First-principles data

BaMg2Si2O7 (space group C2/c) (+3% biaxial strain in the (001) plane) was studied in PET-MAD-S 1.6 (machine-learned potential), where its softest optical mode frequency at q = 0 (negative if unstable) equals 47.38 cm⁻¹.
Cu1 Lu2 O4 (space group I4/mmm) was studied in MACE-MPA-0 (machine-learned potential), where its softest optical mode frequency at q = 0 (negative if unstable) equals 41.78 cm⁻¹.
Within PBEsol, Au5 Mo1 (space group P$\bar{6}$2m) is found to have a softest optical mode frequency at q = 0 (negative if unstable) of 51.15 cm⁻¹.
Within PET-OMat-S (machine-learned potential), Sn3Ni2 (space group P-3m1) is found to have a softest optical mode frequency at q = 0 (negative if unstable) of 64.32 cm⁻¹.